When tetragonal WTa3 (P4/mmm, tetragonal) is calculated with MACE-MPA-0 (machine-learned potential), the heat of formation is -0.1 eV per atom.